DFT results

Crystal  Symmetry  Case  Method  Result
Ta2C  P-3m1  H bound to the Ta vacancy, H next to 3 Ta  DFT-r2SCAN  lowest of the three local vibrational mode energies of H (host atoms fixed) 124 meV; second-lowest of the three local vibrational mode energies of H (host atoms fixed) 142 meV; energy of the highest of the three local vibrational modes of H in a frozen host lattice 142 meV
Mo2C  Pbcn  H at an interstitial site (H_i), most stable site, H next to 6 Mo and 2 C  DFT-r2SCAN  lowest of the three local vibrational mode energies of H (host atoms fixed) 69 meV; second-lowest of the three local vibrational mode energies of H (host atoms fixed) 77 meV; energy of the highest of the three local vibrational modes of H in a frozen host lattice 136 meV
NbC  Fm-3m  H bound to the Nb vacancy, H next to 1 C  DFT-r2SCAN  lowest of the three local vibrational mode energies of H (host atoms fixed) 66 meV; second-lowest of the three local vibrational mode energies of H (host atoms fixed) 66 meV; energy of the highest of the three local vibrational modes of H in a frozen host lattice 357 meV
TiN  Fm-3m  H trapped at a vacancy of N, H next to 6 Ti  DFT-r2SCAN  lowest of the three local vibrational mode energies of H (host atoms fixed) 105 meV; second-lowest of the three local vibrational mode energies of H (host atoms fixed) 105 meV; energy of the highest of the three local vibrational modes of H in a frozen host lattice 105 meV
TaN  P-62m  H bound to the Ta vacancy, the lowest of the inequivalent Ta sites, H next to 3 Ta and 6 N  DFT-r2SCAN  lowest of the three local vibrational mode energies of H (host atoms fixed) 138 meV; second-lowest of the three local vibrational mode energies of H (host atoms fixed) 159 meV; energy of the highest of the three local vibrational modes of H in a frozen host lattice 175 meV
V2AlC  P63/mmc  H hopping between interstitial positions, at the highest saddle for diffusion within the (001) plane, H next to 1 Al and 2 V  DFT-r2SCAN  lower H vibrational frequency ħω normal to the jump path in a rigid host lattice 212 meV; upper local-mode energy ħω_⊥ of hydrogen transverse to the path (frozen host) 227 meV
VN  P-6m2  H bound to the V vacancy, H next to 1 N  DFT-r2SCAN  lowest of the three local vibrational mode energies of H (host atoms fixed) 82 meV; second-lowest of the three local vibrational mode energies of H (host atoms fixed) 128 meV; energy of the highest of the three local vibrational modes of H in a frozen host lattice 363 meV
Ti2AlC  P63/mmc  H at an interstitial site (H_i), another low site, H next to 3 Ti and 3 Al and 1 C, 2.07 Å from the nearest ideal Ti site  DFT-r2SCAN  lowest of the three local vibrational mode energies of H (host atoms fixed) 91 meV; second-lowest of the three local vibrational mode energies of H (host atoms fixed) 91 meV; energy of the highest of the three local vibrational modes of H in a frozen host lattice 123 meV
Ti2N  P42/mnm  H trapped at a vacancy of N, H next to 6 Ti  DFT-r2SCAN  lowest of the three local vibrational mode energies of H (host atoms fixed) 86 meV; second-lowest of the three local vibrational mode energies of H (host atoms fixed) 97 meV; energy of the highest of the three local vibrational modes of H in a frozen host lattice 154 meV
Mo3Al  Pm-3n  interstitial H, another low site, H next to 4 Mo, 1.75 Å from the nearest ideal Mo site  DFT-r2SCAN  lowest of the three local vibrational mode energies of H (host atoms fixed) 146 meV; second-lowest of the three local vibrational mode energies of H (host atoms fixed) 146 meV; energy of the highest of the three local vibrational modes of H in a frozen host lattice 225 meV
Mo3Si  Pm-3n  interstitial H, another low site, H next to 1 Si and 3 Mo, 1.63 Å from the nearest ideal Si site  DFT-r2SCAN  lowest of the three local vibrational mode energies of H (host atoms fixed) 134 meV; second-lowest of the three local vibrational mode energies of H (host atoms fixed) 150 meV; energy of the highest of the three local vibrational modes of H in a frozen host lattice 206 meV
WN  Pm-3m  H at an interstitial site (H_i), most stable site, H next to 6 W  DFT-r2SCAN  lowest of the three local vibrational mode energies of H (host atoms fixed) 93 meV; second-lowest of the three local vibrational mode energies of H (host atoms fixed) 93 meV; energy of the highest of the three local vibrational modes of H in a frozen host lattice 93 meV
MoC  P-6m2  H migration by the interstitial mechanism, at the highest saddle for diffusion in three dimensions, H next to 1 C, host C displaced off the lattice sites  DFT-r2SCAN  lower H vibrational frequency ħω normal to the jump path in a rigid host lattice 247 meV; upper local-mode energy ħω_⊥ of hydrogen transverse to the path (frozen host) 329 meV
Ni2Si  Pnma  H hopping between interstitial positions, at the highest saddle for diffusion within the (100) plane, H next to 2 Ni and 2 Si  DFT-r2SCAN  lower H vibrational frequency ħω normal to the jump path in a rigid host lattice 121 meV; upper local-mode energy ħω_⊥ of hydrogen transverse to the path (frozen host) 203 meV
HfC  Fm-3m  H migration by the interstitial mechanism, at the highest saddle for diffusion in three dimensions, H next to 4 C and 4 Hf  DFT-r2SCAN  lower H vibrational frequency ħω normal to the jump path in a rigid host lattice 148 meV; upper local-mode energy ħω_⊥ of hydrogen transverse to the path (frozen host) 148 meV
ZrSi2  Cmcm  H at an interstitial site (H_i), most stable site, H next to 2 Si and 2 Zr  DFT-r2SCAN  lowest of the three local vibrational mode energies of H (host atoms fixed) 62 meV; second-lowest of the three local vibrational mode energies of H (host atoms fixed) 149 meV; energy of the highest of the three local vibrational modes of H in a frozen host lattice 173 meV
TaC  Fm-3m  interstitial H, most stable site, H next to 1 C  DFT-r2SCAN  lowest of the three local vibrational mode energies of H (host atoms fixed) 141 meV; second-lowest of the three local vibrational mode energies of H (host atoms fixed) 141 meV; energy of the highest of the three local vibrational modes of H in a frozen host lattice 300 meV